Computed values

formula & case & method & remark & interatomic distance between bonded Cl and W atoms [Å] & Cl–Co bond length to the surface [Å] & Cl–Si bond length to the surface [Å] & z coordinate relative to the highest non-hydrogen atom of the slab without adsorbate [Å] \\
\hline
clean Si-Co-Si trilayer-terminated CoSi$_{2}$(111) & Cl atom (bonded to W, and to Co and Si of the surface) of intact adsorbed WOCl4, areal coverage of 0.91 per square nanometer & r2SCAN+rVV10 & partly dissociated, with a bond stretched by over 18%; at best metastable, as a reacted form is lower & 2.85 & 2.34 & 2.41 & 1.8 \\